Simulation summary

Task: estimate the r²SCAN result for orthorhombic CdAl5Mn (Ama2, no. 40).
Answer: mean separation ⟨d⟩ between cadmium and its 11 closest neighbors 2.899 Å